Computed values

| crystal | space group | case | theory | remark | result |
|---|---|---|---|---|---|
| amorphous SiO₂ carrying 2.1 O-bound trimethylsilyl groups and 2.1 OH on each square nanometer | - | etch step (*O)3Si(OSi(CH3)3) + HCl(g) → (*O)3SiCl + Si(CH3)3(OH)(g) (HCl replacing OSi(CH3)3), Si site with initial Si-O bond lengths of 1.59, 1.61, 1.65 and 1.65 Å, cleavage of the 1.59 Å bond, 1.45 nm² surface cell | HSE06-D3(BJ)//r²SCAN+rVV10 with a CCSD(T) cluster correction | r2SCAN+rVV10 missed its lab check on barriers; a higher saddle may lie on the way; one patch of a glass that a learned potential made; one site of one small amorphous model; the saddle covers only a later part of the step; the saddle covers only part of the step | Ea,rev (from adsorbed products) 0.92 eV |
| interstitial H at the interface between SiO₂ and Si₀.₅Ge₀.₅(001) strained to the Si lattice | - | within amorphous SiO₂, 0.9 Å off interface 2, attached to 1 O in charge state q = +1, to 1 Si in charge state q = -1 | HSE06 | one site in one model; shallow levels aren't counted; its rebonding leaves an atom further out short of a bond | stable charge state at the VBM of Si₀.₅Ge₀.₅ 1 e; stable defect charge state at EF = EC of Si₀.₅Ge₀.₅ -1 e |
| hydroxylated (1̄11) face of monoclinic-phase ZrO₂ bearing 4.5 bridging OH groups per square nanometer | - | Co atom (bonded to 5 C and Co; one of 2 alike) of intact adsorbed dicobalt hexacarbonyl tert-butylacetylene, adsorbed at a surface density of 0.75 × 10¹⁴ per cm² | r²SCAN on r²SCAN+rVV10 geometries | at best metastable, as a reacted form is lower; less sure, as electrons probably drifted into a level that the hole pulls down | final-state Bader charge of Co, including the core-hole charge 0.39 e; adsorbate Bader electron gain in the core-hole state (overstates charge transfer) 0.11 |
| Al(Me-amd)I2 on the Al-terminated NiAl(100) surface | - | Me-amd: N,N'-dimethylacetamidinate | detailed balance with unit sticking on rev-vdW-DF2 | this method missed its lab check on binding energies; a bond is so stretched that an adsorbate may be little more than its pieces | log10 k_des (s⁻¹) at 200 °C -17.7; log10 k_des (s⁻¹) at 300 °C -10.9; log10 k_des (s⁻¹) at 400 °C -6.2 |
| RuTi | Pm3̄m | Cl at an interstitial site (Clᵢ), p(Cl₂) = 1 bar, compound formation neglected | r²SCAN | not checked against measurements | log₁₀ solubility of Cl (Cl/host atomic ratio) at 100 °C -73.9; log₁₀ solubility of Cl (Cl/host atomic ratio) at 400 °C -43.1; log₁₀ solubility of Cl (Cl/host atomic ratio) at 800 °C -28.8 |
| methylated silica glass (SiCOH) with equal numbers of methyl groups and Si atoms (simulation cell Si₂₂C₂₂O₃₃H₆₆) | - | reaction Si-CH3 + H2S → Si-SH + CH4 of one molecule with one Si-CH3 bond, d(Si–C) = 1.84 Å for a single typical bond, Si–O = 1.63, 1.63, 1.63 Å and Si–C = 1.84 Å at the attacked Si, leaving C bound to 3 H and 1 Si at 111°, 111°, 111° to the bond | PBE0-D3(BJ) on r²SCAN+rVV10 geometries | the same calculation in r2SCAN+rVV10 missed its lab check on reaction energies; the glass is a bond-switching model | ΔEr (free gas + empty glass → reacted glass + free gaseous byproduct, < 0 if favorable) -0.68 eV |
| the reaction N2O* → NO* + N* on Ir(111) precovered with 2.5 Me-amd per nm² | - | 1.61 nm² cell, Me-amd: N,N'-dimethylacetamidinate | optB88-vdW//rev-vdW-DF2 | the same calculation in rev-vdW-DF2 missed its lab check on clean surfaces' barriers; the barrier may be too high, as the path starts above the reactants' lowest state; the clean surface's cell may differ in width | ETS(covered) − ETS(clean), both relative to the gas phase -0.15 eV |
| tungsten carbide | P6̄m2 | WC-type phase, biaxial tension in (0001), εxx = εyy, σzz = 0, z normal to the plane | RPBE | past the first instability in r2SCAN | average in-plane true stress at 16% biaxial strain 64.6 GPa; average in-plane true stress at 18% biaxial strain 65.7 GPa; average in-plane true stress at 20% biaxial strain 65.5 GPa; average in-plane true stress at 22% biaxial strain 62.9 GPa |
| NH₂/NH-terminated β-Si₃N₄(0001) (6.0 NH₂/nm², 6.0 NH/nm²) | - | etch step (*N)GeF3 + HF(g) → *NH + GeF4(g) (HF breaking the last Ge-N back bond; once the site has reacted with 2 HF; Ge in place of the reacting Si atom; the site also has a dative bond to *NH; the site also has a dative bond to *NH2), A_cell = 1.50 nm² | r²SCAN+rVV10 | not checked against measurements; other bonds change too; the reference surface relaxed to a lower form | reaction energy from separated reactants to separated products 0.68 eV |
| gaseous Ni(NMe2) | - | name: (dimethylamido)nickel | G0W0@ωB97X-D3(BJ)//ωB97X-D3(BJ) | not checked against measurements | BE of occupied level 1 (levels counted from the highest, degeneracies grouped) 7.2 eV; BE of occupied level 2 (levels counted from the highest, degeneracies grouped) 7.4 eV; BE of occupied level 3 (levels counted from the highest, degeneracies grouped) 7.7 eV; BE of occupied level 4 (levels counted from the highest, degeneracies grouped) 8.0 eV; BE of occupied level 5 (levels counted from the highest, degeneracies grouped) 8.2 eV; BE of occupied level 6 (levels counted from the highest, degeneracies grouped) 8.3 eV |
| ligand-exchange pathway from SiHCl(CH₃)₂ + SiH₄ to SiH₂ClCH₃ + SiH₃CH₃ in the gas phase | - | - | ωB97X-D3(BJ) | - | Si–C bond distance (reacting bond, first reactant) 1.86 Å; Mayer bond order of the reacting Si-C bond in the first reactant 1.13; q_Hirshfeld(Si) in the first reactant 0.37 e; reacting Si-H bond distance in reactant 2 1.48 Å; Si–H Mayer bond order in the second reactant (reacting bond) 0.96; Hirshfeld (stockholder) charge of silicon in the second reactant 0.29 e |
| a-InGaZnO (In:Ga:Zn = 2:1:3) | - | In atom (bonded to 5 O; to 6 O without the defect; 2.60 Å from the defect) at an O vacancy with one H 2.6 Å away (charge -1; as H on metal; the missing O was bonded to 3 In and 1 Zn; the metals nearest to the vacant site are In at 1.8 Å, Zn at 2.3 Å, In at 2.3 Å, In at 2.6 Å and Zn at 2.8 Å) | r²SCAN | not checked against measurements; a learned potential made the glass; it may ionize in a larger cell; metals trap two of the electrons, and in HSE06 such forms are almost never as stable as charge +1; without the cell's charged background, about 0.2 eV higher per unit of positive charge; with the core hole its sign may differ | In 1s binding energy shift without final-state effects, relative to the In average in the defect-free film 0.55 eV; initial-state In 1s core-level binding energy shift relative to the same atom in the defect-free structure 0.26 eV |
| the gas-phase protolysis WHCl4 + H2 → WH2Cl3 + HCl | - | - | transition-state theory with Eckart tunneling on r²SCAN-D4//ωB97X-D3(BJ) (ωB97X-V for some structures) | the same calculation in ωB97M-V missed its lab check on rates; strong spin-orbit coupling is left out | common logarithm of the high-pressure limiting rate coefficient in cm³ molecule⁻¹ s⁻¹ at 100 °C -23.6; common logarithm of the high-pressure limiting rate coefficient in cm³ molecule⁻¹ s⁻¹ at 200 °C -21.2; common logarithm of the high-pressure limiting rate coefficient in cm³ molecule⁻¹ s⁻¹ at 300 °C -19.5; common logarithm of the high-pressure limiting rate coefficient in cm³ molecule⁻¹ s⁻¹ at 400 °C -18.4 |
| indium nitride | - | Li at an interstitial site (Liᵢ), using elemental reference phases for the atomic chemical potentials | HSE06 | an unsure finite-size correction; a lower state may be missing; not checked against measurements | E_form (EF at midgap) -1.28 eV; favoured charge state with the Fermi energy at the middle of the band gap 1 e; formation energy at the VBM for charge state +1 -1.61 eV |
| F/Si(110) at a coverage of one F on every top-layer Si atom | - | etch step (*Si)(*SiF)2SiF + Cl(g) → (*Si)(*SiF)SiClF + *SiF• (Cl• breaking the Si-Si chain bond), A_cell = 1.25 nm² | rev-vdW-DF2//r²SCAN+rVV10 | r2SCAN+rVV10 missed its lab check on barriers; a barrierless path may exist; a lower path may exist; any barrier to the etchant's arrival is left out; other bonds change too; semilocal DFT tends to lower or remove radicals' barriers; the saddle covers only a later part of the step; the saddle may be that of another motion | activation energy Ea referenced to the path's starting point 1.21 eV |
| hydroxylated SrO-ended tetragonal SrTiO₃(001) slab, 3.3 nm⁻² OH bridging two Sr plus 3.3 nm⁻² lattice OH | - | etch step *Sr + *OH + HF(g) + HF(g) → *Sr-F + HF(g) + H2O(g) (HF turning OH into H2O, with a second HF as the proton's relay, with its F going to Sr), 1.21 nm² slab cell | r²SCAN+rVV10 | not checked against measurements; a better way to the gas may need less; other bonds change too; the surface is metastable, as it has a lower form | E_des of both gaseous products 2.97 eV |